{"formula": "initially bare Al(110), after adsorbing 13.3 Br per nm²", "case": "0.90 nm² cell", "xc": "RPBE//r2SCAN+rVV10", "remark": "a rebuilt layer, which a real surface needn't reach; r2SCAN+rVV10 missed its lab check on level shifts", "work function [eV]": 5.36, "change in work function from the unmodified surface [eV]": 1.33}
{"formula": "Ta(110) substrate with a pseudomorphic Ru coating", "case": "3 ML coverage", "xc": "r2SCAN+rVV10", "work function [eV]": 4.58, "shortest distance from the first layer to substrate Ta [Å]": 2.62, "Bader charge per atom of the first layer [e]": -0.47, "magnitude of the top layer's Hirshfeld spin moment per atom [μB]": 0.91, "top layer's d-band centre relative to the Fermi level [eV]": -1.34}
{"formula": "initially bare Cu(110), after adsorbing 5.6 N per nm²", "case": "0.72 nm² cell", "xc": "r2SCAN+rVV10", "remark": "a rebuilt layer, which a real surface needn't reach; this method missed its lab check on level shifts", "work function [eV]": 5.19, "change in work function from the unmodified surface [eV]": 0.65}
{"formula": "cyclopentadienyl adsorbates on molybdenum (111)", "case": "1.2 nm² of surface per periodic cell", "xc": "rev-vdW-DF2", "remark": "a forced packing, past saturation", "work function (5.0 per nm²) [eV]": 4.14, "mean Bader charge per adsorbate (5.0 per nm²) [e]": -0.55, "work function (5.8 per nm²) [eV]": 2.95, "mean Bader charge per adsorbate (5.8 per nm²) [e]": -1.31}
{"formula": "TiN (titanium(III) nitride)", "sg": "Fm-3m, cubic", "case": "free-standing (100) slab, 1.06 nm thick,, 5 monolayers", "xc": "RPBE on rescaled r2SCAN geometries", "remark": "this method missed its lab check on elements' work functions", "work function [eV]": 2.73}
{"formula": "adlayer of IrCp on Ir(111)", "case": "1.03 nm² of surface per periodic cell", "xc": "rev-vdW-DF2", "work function (1.0 per nm²) [eV]": 4.45, "mean Bader charge per adsorbate (1.0 per nm²) [e]": 0.28, "work function (1.9 per nm²) [eV]": 4.00, "mean Bader charge per adsorbate (1.9 per nm²) [e]": 0.17, "work function (2.9 per nm²) [eV]": 3.67, "mean Bader charge per adsorbate (2.9 per nm²) [e]": 0.13}
{"formula": "Al3Sc (scandium trialuminide)", "sg": "Pm-3m, cubic", "case": "free-standing (110) slab, 0.72 nm thick,, 5 atomic planes, top and bottom surfaces terminated by aluminum", "xc": "r²SCAN", "remark": "this method missed its lab check on elements' work functions", "work function [eV]": 4.15}
{"formula": "Ru(10-15) bearing a layer of Ru adatoms", "case": "1.35 nm² of surface per periodic cell", "xc": "rev-vdW-DF2", "work function (0.7 per nm²) [eV]": 4.81, "mean Bader charge per adsorbate (0.7 per nm²) [e]": -0.06, "work function (5.9 per nm²) [eV]": 4.86, "mean Bader charge per adsorbate (5.9 per nm²) [e]": -0.07, "work function (8.9 per nm²) [eV]": 4.86, "mean Bader charge per adsorbate (8.9 per nm²) [e]": -0.05}
{"formula": "initially bare NiSi(010), in the setting Pnma, whose b is the shortest axis, after adsorbing 14.2 F per nm²", "case": "1.13 nm² cell", "xc": "rev-vdW-DF2//r2SCAN+rVV10", "remark": "a rebuilt layer, which a real surface needn't reach; the starting surface has a lower form", "work function [eV]": 6.39, "change in work function from the unmodified surface [eV]": 1.52}
{"formula": "MoP (molybdenum monophosphide)", "sg": "P-6m2, hexagonal", "case": "free-standing (0001) slab, 0.8 nm thick,, ordered array of 5.5 nitrogen adatoms per nm² on the upper face of 5 atomic layers ending in molybdenum on both sides", "xc": "PBEsol on rescaled r2SCAN geometries", "remark": "this method missed its lab check on elements' work functions", "work function (mean of the top and bottom faces) [eV]": 4.49}
{"formula": "NiAl(110) surface carrying 17.3 adsorbed chlorine atoms per nm², with no adsorbates beforehand", "case": "simulation cell with a 0.92 nm² cross-section parallel to the surface", "xc": "RPBE//r2SCAN+rVV10", "remark": "a rebuilt layer, which a real surface needn't reach; r2SCAN+rVV10 missed its lab check on level shifts", "work function [eV]": 6.19, "change in work function from the unmodified surface [eV]": 1.57}
{"formula": "CoSi2 (cobalt disilicide)", "sg": "Fm-3m, cubic", "case": "free-standing (110) slab, 0.75 nm thick,, thickness: 4 atomic layers, adsorbate: F (ordered, top side only), coverage: 5 atoms/nm²", "xc": "PBEsol on rescaled r2SCAN geometries", "remark": "this method missed its lab check on elements' work functions", "work function (mean of the top and bottom faces) [eV]": 5.31}
{"formula": "Ag(100) substrate with a pseudomorphic Zn coating", "case": "1 ML film", "xc": "r2SCAN+rVV10", "work function [eV]": 4.17, "shortest distance from the first layer to substrate Ag [Å]": 2.73, "Bader charge per atom of the first layer [e]": 0.13, "magnitude of the top layer's Hirshfeld spin moment per atom [μB]": 0.00}
{"formula": "an adlayer of SiH on Si-terminated C54-TiSi2(111)", "case": "1.36 nm² cell", "xc": "rev-vdW-DF2", "remark": "the surface itself rearranges; lies above a mixture of thinner and denser layers in rev-vdW-DF2", "work function (2.2 per nm²) [eV]": 4.59, "mean Bader charge per adsorbate (2.2 per nm²) [e]": -0.21}
{"formula": "Rh(111) bearing a layer of Rh adatoms", "case": "1.01 nm² of surface per periodic cell", "xc": "rev-vdW-DF2", "remark": "lies above a mixture of thinner and denser layers in rev-vdW-DF2", "work function (9.9 per nm²) [eV]": 5.02, "mean Bader charge per adsorbate (9.9 per nm²) [e]": -0.04, "work function (11.9 per nm²) [eV]": 5.19, "mean Bader charge per adsorbate (11.9 per nm²) [e]": -0.04, "work function (13.9 per nm²) [eV]": 5.28, "mean Bader charge per adsorbate (13.9 per nm²) [e]": -0.04}
{"formula": "fluorine adatom layer on the silicon-terminated TaSi2(10-12) surface", "case": "1.53 nm² of surface per periodic cell", "xc": "rev-vdW-DF2", "work function (0.7 per nm²) [eV]": 5.18, "mean Bader charge per adsorbate (0.7 per nm²) [e]": -0.87, "work function (2.0 per nm²) [eV]": 5.26, "mean Bader charge per adsorbate (2.0 per nm²) [e]": -0.86, "work function (5.9 per nm²) [eV]": 5.85, "mean Bader charge per adsorbate (5.9 per nm²) [e]": -0.86}
{"formula": "RuAl (ruthenium monoaluminide)", "sg": "Pm-3m, cubic", "case": "free-standing (100) slab, 0.75 nm thick,, 5 atomic planes, top and bottom surfaces terminated by aluminum", "xc": "PBEsol on rescaled r2SCAN geometries", "remark": "this method missed its lab check on elements' work functions", "work function [eV]": 3.16}